{"compound": "monoclinic ordered Al0.5In0.25Ga0.25N", "space_group": "Pm", "method": "PET-MAD-S 1.6 (machine-learned potential)", "bulk modulus [GPa]": 185}